Computed values

amorphous SiO2 surface model (OH coverage = 4.1 nm⁻²), gain peak (mostly the O-H stretch of weakly hydrogen-bonded OH bonded to Si; the lower in wavenumber of 2 such) in the infrared difference spectrum (after less before, reacting groups only, field normal to the surface, 20 cm-1 line width) of the step O-H* + HfCl4 → O-HfCl3* + HCl, 1.5 nm² cell by r2SCAN+rVV10 (remark: not checked against measurements; one small patch, and a learned potential made the glass; the product may have lower forms) -> IR intensity gain per cell, expressed as a single line of equal peak height 120 km/mol
IrCl(CO)3/IrSi(011), Si-terminated, axes b < a < c by RPBE//rev-vdW-DF2 (remark: the same calculation in rev-vdW-DF2 missed its lab check; some starts fell apart, so it may be short-lived) -> adsorption energy (negative values indicate binding) -1.57 eV, ΔE_form, energy zero set by solid Ir and CH4, H2O, HCl and H2 gases 4.54 eV
layered hexagonal GaN with buckling suppressed by constraint, clamped to the wurtzite phase's (0001) plane at +3% biaxial strain by r2SCAN+rVV10 -> effective coordination number around Ga 3.3, mean bond length around Ga 1.907 Å, effective coordination number around N 3.3, mean bond length around N 1.907 Å
reactant complex of the gas-phase ligand exchange Si(CH3)3(N(CH3)2) + AlH3 → SiH(CH3)2(N(CH3)2) + AlH2(CH3), singlet by ωB97X-D3(BJ) -> relative entropy at 298 K and 1 bar (vs. separated reactants) -171.0 J/(mol K), N–Al distance for the extra bond between the two reactants 2.04 Å, N-Al Mayer bond order (extra bond between the reactants) 0.51, net charge of the first reactant fragment from Hirshfeld population analysis 0.32 e
CH2OH(ads) on Mo(110) precovered with cyclopentadienyl (Cp) groups at 2.3 per nm², 1.75 nm² cell by RPBE//rev-vdW-DF2 (remark: the same calculation in rev-vdW-DF2 missed its lab check on clean surfaces; the clean surface's cell may differ in width) -> shift in adsorption energy vs. the clean surface (positive if weaker) 0.46 eV
ClO⁻ formation by electron attachment to gas-phase Cl2O with loss of a neutral chlorine atom by PBE0-D3(BJ)//ωB97X-D3(BJ) (remark: not checked against measurements) -> thermochemical threshold at 0 K -0.72 eV
amorphous In-Ga-O with In:Ga = 1:1, O atom (bonded to 2 In and 1 Ga; 3.91 Å from the defect) at interstitial H (charge -1; as H on metal; nearest metals Ga at 1.5 Å, In at 1.9 Å, In at 3.1 Å, Ga at 3.2 Å and Ga at 3.2 Å) by r2SCAN (remark: not checked against measurements; a learned potential made the glass; usually not the lowest form at this charge; without the cell's charged background, about 0.2 eV higher per unit of positive charge; with the core hole its sign may differ) -> O 1s XPS binding energy shift (initial-state approximation) referenced to the mean of all O sites in the defect-free film -0.52 eV, initial-state contribution to the O 1s binding energy shift, referenced to the same atom with no defect present -0.61 eV
amorphous In-Zn-O with In:Zn = 5:1, O atom (bonded to 3 In and 1 Zn; 2.81 Å from the defect) (the higher in coupling of 2 such) at an O vacancy holding one H (charge +1; as H on metal; the missing O was bonded to 4 In; nearest metals In at 2.2 Å, In at 2.3 Å, In at 2.5 Å, In at 2.7 Å and Zn at 2.9 Å) by LAK on r2SCAN geometries (remark: such values missed their lab check; a learned potential made the glass; the sign means little, as η is near 1) -> C_Q (e²qQ/h) of ¹⁷O -1.44 MHz